First-principles data

Q: What does DFT-r2SCAN give for Ag₂LaSi₂ (#129)?
A: The zz component of the La electric-field-gradient tensor in its principal axis system is 4.07 ×10²¹ V/m², the quadrupole asymmetry parameter for lanthanum is 0.00, the absolute value of the nuclear quadrupole coupling constant of lanthanum is 20.3 MHz and the highest pure quadrupole resonance frequency of lanthanum is 4.35 MHz.

Q: What does r²SCAN+rVV10 give for Sb₄O₅F₂ (#14)?
A: The zz component of the F electric-field-gradient tensor in its principal axis system is 9.09 ×10²¹ V/m² and the quadrupole asymmetry parameter for fluorine is 0.04.